Compound  Space group  Theory  Result
In$_{6}$Mg$_{5}$Ca  No. 71  DFT-r2SCAN  enthalpy of formation -0.21 eV atom⁻¹
AuPt$_{2}$Mg$_{3}$Y$_{3}$  No. 189  DFT-r2SCAN  electron occupation of the 4d subshell per yttrium atom 2.2; band center ε_4d − E$_{F}$ of occupied Y states -2.32 eV; electron occupation of the 5d subshell per platinum atom 9.1; band center ε_5d − E$_{F}$ of occupied Pt states -3.51 eV; electron occupation of the 5d subshell per gold atom 9.7; band center ε_5d − E$_{F}$ of occupied Au states -5.37 eV
Al$_{2}$GaAg$_{5}$  No. 55  DFT-r2SCAN  PDOS(E$_{F}$) of silver 4d orbitals per eV per atom of Ag 0.054; PDOS(E$_{F}$) of gallium 4s orbitals per eV per atom of Ga 0.15; PDOS(E$_{F}$) of gallium 4p orbitals per eV per atom of Ga 0.31; PDOS(E$_{F}$) of aluminum 3p orbitals per eV per atom of Al 0.40
Ge3SiO8  P3221  DFT-r2SCAN  average net Bader charge per Ge atom 2.57 e; average net Bader charge per Si atom 3.34 e; average net Bader charge per O atom -1.38 e
SrPd8Cu4  I4/mmm  DFT-r2SCAN  PDOS(E$_{F}$) of strontium 4d orbitals per eV per atom of Sr 0.18; PDOS(E$_{F}$) of palladium 4d orbitals per eV per atom of Pd 0.66; PDOS(E$_{F}$) of copper 3d orbitals per eV per atom of Cu 0.16
LuCsP$_{2}$S$_{6}$  No. 2  DFT-HSE06  calculated lowest direct bandgap 3.62 eV; calculated SOC-corrected band gap 3.47 eV
Ba4CaPo5  R-3m  r2SCAN+rVV10  electric field gradient V$_{zz}$ at Ca 0.56 ×10²¹ V/m²; asymmetry parameter of the electric field gradient at Ca 0.00; Ca quadrupolar coupling magnitude 0.552 MHz; highest zero-field quadrupole resonance frequency of the Ca nuclei 0.118 MHz
Rb$_{4}$H$_{2}$BrCl  No. 10  r2SCAN+rVV10  m$_{e}$* (⊥ ab) 0.43 m_e; m$_{e}$* along a 0.54 m_e; electron mass parallel to the b-axis 0.54 m_e
9R-RuBaO$_{3}$  No. 166  DFT-r2SCAN  band-gap shift per unit pressure -13.4 meV/GPa; calculated volume deformation potential of the band gap a$_{V}$ 1.53 eV; calculated direct band gap deformation potential ∂E$_{g}$,dir/∂ln V 0.57 eV; d ln μ/d ln V of the magnetic moment μ 1.22; K 114 GPa
Sc3SbO7  Cmcm  DFT-r2SCAN  calculated lowest direct bandgap 3.95 eV; calculated SOC-corrected band gap 3.95 eV
TiGaMgO$_{4}$  No. 91  DFT-r2SCAN  average titanium spin moment with its induced spin polarisation included 0.86 μB
Na$_{3}$AsF$_{6}$  No. 14  r2SCAN shifted to the HSE06 gap  energy at which direct absorption first reaches 1 per micrometre 6.01 eV; calculated blueshift of the absorption onset from the bandgap 0.03 eV; energy at which direct absorption first reaches 10 per micrometre 6.07 eV; direct contribution to the absorption coefficient at 589 nm 0.00 per μm; maximum theoretical PV efficiency for a 0.5-micrometer-thick absorber (direct absorption only) 0.0 %
tau-Ni$_{21}$Zr$_{2}$B$_{6}$  -  DFT-r2SCAN  density of states at the Fermi energy 0.66 per eV per atom
AgKSe$_{2}$  No. 15  r2SCAN+rVV10 shifted to the HSE06 gap  long-wavelength limit of the optical refractive index n$_{∞}$ 2.69; ε$_{∞}$ 7.22; index of refraction n for 589 nm light 3.68; birefringence in the long-wavelength limit 0.700; double refraction for 589 nm light 1.637; energy at which direct absorption first reaches 1 per micrometre 1.75 eV
La5SbSe4  Immm  r2SCAN+rVV10  band center ε_5p − E$_{F}$ of occupied Sb states -2.55 eV; electron occupation of the 4p subshell per selenium atom 4.5; band center ε_4p − E$_{F}$ of occupied Se states -4.39 eV
FeMnZr$_{2}$  No. 225  DFT-r2SCAN  absorption cross section per unit volume of a small sphere in water from 400 to 700 nm 16 μm²/μm³; absorption cross section per unit volume of a small sphere in water from 700 to 1350 nm 8.0 μm²/μm³